1. WMoCuAl5 (space group P4/mmm): revTPSS (remark: doubtful: it includes the strain energy of another functional's geometry) E_f -0.20 eV atom⁻¹
2. hcp Ag, -1.2% biaxial strain in the (0001) plane: EAM (force field) wavenumber of the lowest-lying optical phonon at the Brillouin zone centre (negative if imaginary) 75.66 1/cm
3. PbCd2F6 (space group I4/mmm), -1.5% biaxial strain in the (001) plane: HSE06@PBE theoretical Eg 4.13 eV
4. CdZn4SSe4 (space group R3m), +1.5% uniaxial strain along [0001]: PET-OMAD-S (machine-learned potential) atomic volume 22.9 Å3/atom
5. NbSnReWS8 (space group Pmm2): DFT-PBE DOS near EF (about ±0.4 eV) 0.348 states/eV per atom
6. Li2Sr6SbAsO12 (space group R-3), +1.6% biaxial strain in the (11-20) plane, other dimensions held: PW91 theoretical Eg 2.94 eV
7. Zr6CoZn (space group Pm-3): DFT-PBE (remark: doubtful: it includes the strain energy of another functional's geometry) E_f -0.02 eV atom⁻¹
8. Mn3PtN (space group P-4m2), -3.6% biaxial strain in the (001) plane: DFT (LDA) DOS near EF (about ±0.4 eV) 0.999 states/eV per atom, largest local spin magnetic moment μ_spin 2.206 μ_B